Simulation summary

Calculations on the (001) surface of TaRh2 (space group Pnma) (8.2 Å film) with HSE06 (remark: doubtful: it includes the strain energy of another functional's geometry) yield a surface formation energy of 2.46 J/m^2.
Calculations on the (11-20) surface of Ba4PdCuZn2 (space group P-6m2) (6.7 Å film) with HSE06 (remark: doubtful: it includes the strain energy of another functional's geometry) yield a surface formation energy of 0.47 J/m^2.
With HSE12s, we obtain for a (100)-oriented trirutile WV2O6 surface (thickness t = 7.0 Å) (remark: doubtful: the run may have ended in a false, metastable or unconverged electronic or spin state) a magnetic moment of 0.37 μB per atom.
With r2SCAN, we obtain for a (100)-oriented PbFCl-type TbOCl surface (thickness t = 5.8 Å) (remark: doubtful: the cell isn't fully relaxed) a surface formation energy of 0.98 J/m^2.
Calculations on BaSrRhH5 (space group Imm2) with LDA yield a computed band-gap energy of 0.48 eV.
Calculations on a neutral La-on-Y antisite defect (La_Y) in intermetallic La3YGa4 (space group P4/mmm, No. 123) (32-atom supercell, referenced to the pure elements) with HSE06 (remark: doubtful: it includes the strain energy of another functional's geometry) yield a formation energy of 0.11 eV.
Calculations on a neutral Ag vacancy (V_Ag) in intermetallic Ag4SnBi (space group F-43m, No. 216) (supercell size: 24 atoms) with HSE06 yield a DOS within ~0.4 eV of EF of 0.324 states/eV per atom.
With WC, we obtain for intermetallic TaRhAl2 (space group P4/mmm, No. 123) (remark: doubtful: it includes the strain energy of another functional's geometry) a formation enthalpy of -0.64 eV atom⁻¹.
Calculations on the (111) surface of MoO2 (space group Fm-3m) (8.5 Å film) with r2SCAN yield an electron affinity of 4.19 eV.
With HSE06, we obtain for a (110)-oriented CsLiSeO4 surface (space group F-43m, No. 216) (thickness t = 14.4 Å) a computed band-gap energy of 5.64 eV.
Calculations on a Fe atom occupying a Ti lattice site (Fe_Ti) in ilmenite-type NiTiO3 (1 out of 8) with PBEsol (remark: not the ground state) yield a total magnetic moment per cell of 18 μ_B and a largest atomic spin magnetic moment of 1.800 μ_B.
Calculations on the (100) surface of La3Cu (space group Pnma) (3.5 Å film) with HSE06 yield a work function φ of 2.67 eV.